| compound | symmetry | functional | result |
|---|---|---|---|
| LaYFe2Ge4 | Pm | DFT-r2SCAN | ⟨q_Bader⟩(La) 1.46 e; ⟨q_Bader⟩(Y) 1.69 e; ⟨q_Bader⟩(Fe) -0.10 e; ⟨q_Bader⟩(Ge) -0.74 e |
| YMg4Cu2 | P42/mnm | DFT-r2SCAN | ⟨q_Bader⟩(Y) 1.50 e; ⟨q_Bader⟩(Mg) 1.19 e; ⟨q_Bader⟩(Cu) -3.13 e |
| Ca2NiZn | P21/m | DFT-r2SCAN | ⟨q_Bader⟩(Ca) 1.29 e; ⟨q_Bader⟩(Ni) -1.51 e; ⟨q_Bader⟩(Zn) -1.06 e |
| C26H16N8O2 | P-1 | r²SCAN+rVV10 | ⟨q_Bader⟩(C) 0.29 e; ⟨q_Bader⟩(H) 0.21 e; ⟨q_Bader⟩(O) -1.24 e; ⟨q_Bader⟩(N) -1.04 e |